[r²SCAN+rVV10] tetragonal CoPt(101)/hexagonal BeO(10-10) interface: shortest distance across = 2.00 Å, interface dipole = 0.994 eV
[r²SCAN+rVV10] AgMg(110)/ZrO2(001) (tetragonal zirconia type): spacing = 1.96 Å
[HSE06 with spin–orbit coupling] InAs/GaSb heterojunction, (001) orientation, at the in-plane lattice constant of AlSb: electron barrier from the first layer into the second = 0.812 eV, hole barrier from the first layer into the second = -0.521 eV, calculated first layer's gap = 0.175 eV, calculated second layer's gap = 0.466 eV [measured: the interface of GaSb with InAs: conduction band offset 0.88 eV (in size), valence band offset 0.51 eV (in size)]
[r²SCAN+rVV10] tetragonal Mo2B(101)/hexagonal Ru(10-10) interface, fit 3: work of separation = 5.92 J/m², shortest distance across = 2.10 Å, contact potential = -0.524 eV
[r²SCAN with HSE06 band edges] InP(001) contacted by Pb (remark: this method failed a lab check: a barrier's change between two contacts on one III–V crystal; this method failed a lab check: a barrier's change between two nitrides or other such compounds on Si or Ge): electron barrier = 0.589 eV, hole barrier = 0.747 eV
[r²SCAN+rVV10 with HSE06 band edges] hexagonal Pm(0001)/tetragonal Pr2O2Te(101) (remark: this method failed a lab check: a barrier's change between two metals on one substrate; 4f levels left out): electron barrier = 0.372 eV, hole barrier = 1.87 eV
[r²SCAN+rVV10] monolayer BiOBr on In(001): unrelaxed work of separation = 0.266 J/m², spacing = 3.40 Å, work function of the contact = 4.08 eV, change of vacuum level on adding the sheet = 0.392 eV
[r²SCAN+rVV10 with HSE06 band edges] tetragonal CuAlSe2(110)/tetragonal BaTiO3(110) heterostructure: valence offset (film less substrate) = 2.62 eV, conduction offset (film less substrate) = 1.65 eV
[r²SCAN+rVV10] L10 NbIr(101)/tetragonal TeO2(101) interface (remark: this method failed a lab check: work of separation): work of separation = 2.83 J/m²
[r²SCAN+rVV10] bcc K(110)/cubic Si(110) interface: shortest distance across = 3.11 Å, interface dipole = -2.84 eV
[r²SCAN+rVV10] P-6m2 ZrTe(10-10) on I-42d MgSiAs2(101): shortest distance across = 2.78 Å, interface dipole = 0.00747 eV
[r²SCAN+rVV10 with HSE06 band edges] cubic BAs(110)/tetragonal BaSrTi2O6(100) [perovskite (110)] heterostructure: valence offset (film less substrate) = 3.11 eV, conduction offset (film less substrate) = 1.56 eV
[r2SCAN] tetragonal Al2Pt2Sr (space group I4/mmm), (104)-oriented surface: surface energy = 1.13 J/m2
[r²SCAN+rVV10] monoclinic Y2GeO5(20-1)/tetragonal Cu2ZnGeS4(110) interface: work of separation = 0.767 J/m², shortest distance across = 1.86 Å, interface dipole = -0.953 eV
[r²SCAN+rVV10] monoclinic MgV2O6(001)/hexagonal MoSe2(0001) interface: work of separation = 0.239 J/m², shortest distance across = 3.14 Å, interface dipole = -0.0407 eV
[r²SCAN+rVV10 with HSE06 band edges] tetragonal CuAlSe2(101)/tetragonal GeO2(110) heterostructure: valence offset (film less substrate) = 3.33 eV, conduction offset (film less substrate) = 1.89 eV
[r2SCAN] monoclinic ScCu3O6 (space group C2/m): bulk modulus = 89 GPa
[r²SCAN+rVV10] cubic NaCl(110)/tetragonal Dy2O2Te(103) interface: work of separation = 0.666 J/m², shortest distance across = 2.28 Å, interface dipole = -1.30 eV
[r²SCAN+rVV10] tetragonal BaS3(101)/tetragonal CuGaSe2(101) interface: work of separation = 0.526 J/m², shortest distance across = 2.17 Å, interface dipole = -1.05 eV
[r²SCAN+rVV10] rhombohedral KDyS2(10-14)/cubic GaAs(110) interface: work of separation = 0.537 J/m², shortest distance across = 2.43 Å, interface dipole = -1.33 eV
[r²SCAN+rVV10 with HSE06 band edges] cubic GaP(110)/cubic GeTe(100) heterostructure: valence offset (film less substrate) = -1.16 eV, conduction offset (film less substrate) = 0.773 eV
[r²SCAN+rVV10] orthorhombic InOF(100)/rhombohedral CaCO3(10-14) interface: work of separation = 1.46 J/m², shortest distance across = 2.13 Å, interface dipole = 0.686 eV
[r2SCAN] cubic SnTa (space group P2_13): volume = 19.9 Å³/atom
[r²SCAN+D4] rhombohedral Bi2SeS2 (space group R-3m): volume = 27.4 Å³/atom